First-principles data

crystal & space group & system & method & density of states within about 0.2 eV of the Fermi level [states/eV per atom] \\
\hline
Mg₂Pd₃Zn₄(010) & C2/m & 7.8-Å-thick slab & optB88-vdW & 0.322 \\
S₅SeTa₂W & Cm & nanosheet, 1L & HSE06+D3(BJ) & 0.441 \\
CoGe₄La₂Pt(110) & Amm2 & 4.6-Å-thick slab & HSE12s & 0.447 \\
Al₃NbTi₂(11-20) & P-3m1 & 4.5-Å-thick slab & r2SCAN & 0.971 \\